## trigonal Re$_3$S$_2$Se$_2$Te$_2$ in #156
r²SCAN+D3(BJ) results
heat of formation: -0.08 eV atom⁻¹

## orthorhombic HfGaB$_4$ in #71
MS2 results
D(E) averaged from about 0.2 eV below to about 0.2 eV above E$_F$: 0.162 states/eV per atom

## monoclinic MgCu$_2$SiSSe$_3$ in #8, (001) biaxial strain, ε$_∥$ = +1.6%, ε$_⊥$ = 0
DFT (r2SCAN) results
calculated electronic band gap: 1.31 eV

## monoclinic Al$_2$Ga$_2$SnO$_8$ in #12
DFT (r2SCAN) results
mean distance d$_{avg}$ of the 4 nearest atoms from the Al site: 1.773 Å